Computed values

With HSE06 ΔSCF, we obtain for a Si atom (bonded to 3 Si at 2.35 to 2.39 Å; 0.0 Å from the defect's centre; 0.9 Å into the Si from the interface) at a Si dangling bond (backed by three Si, a centre of the Pb family) (charge -1; 0.9 Å into the Si from the interface) in a stack of SiO2/Si(001) (model 2) (remark: atoms' shifts narrowly missed their lab check; one small model of the interface; the frozen core made Si's shifts 12% too large in test molecules) a silicon 2p core-electron binding energy relative to its average inside the Si with the defect absent of -1.52 eV. With HSE06 ΔSCF on r²SCAN geometries, we obtain for As on Si's site next to Ge on Si's site in diamond cubic Si (Fd-3m) (charge +1, atom: Si with 3 Si at 2.35 to 2.36 Å and 1 As at 2.41 Å, 2.4 Å from the defect) (remark: such values missed their lab check; one k-point can split like atoms by about 0.3 eV; the frozen core may make Si's shifts 10 to 20% too large) a change in silicon 2p binding energy from its perfect-crystal value of 0.80 eV. Calculations on a Si atom (bonded to 4 C at 1.88 to 1.89 Å; 6.4 Å into the 4H-SiC from the interface at the C face (000-1) of 4H-SiC) in a stack of SiO2 on the polar faces of 4H-SiC (model 4) with r²SCAN ΔSCF on HSE06 geometries (remark: atoms' shifts narrowly missed their lab check; one small model of the interface; the frozen core made Si's shifts 12% too large in test molecules) yield a ΔBE(Si 2p) vs. the 4H-SiC interior mean of 0.01 eV.